Computed values

r²SCAN run on YMnIr [Imma] finished: highest magnetic moment on any atom = 3.53 μB, saturation magnetization = 0.00 T, absolute spin polarisation at the Fermi level = 0.00 %, energy by which FM order is favored over the best competing order = -131 meV per magnetic atom